Calculated properties

With r2SCAN, we obtain for Cs4La3PuO8 (space group R-3m) an electron effective mass of 0.55 mₑ.
With r²SCAN+rVV10, we obtain for wurtzite CdTe an electron effective mass of 0.10 mₑ. Experimentally, CdTe (zincblende, F-43m) has an electron mass of 0.1 m_e.
With r2SCAN, we obtain for Mg2GaPN4 (space group Pmn21) an electron effective mass of 0.33 mₑ.
With r²SCAN+rVV10, we obtain for RbBiS2 (space group R3m) an electron effective mass of 0.27 mₑ.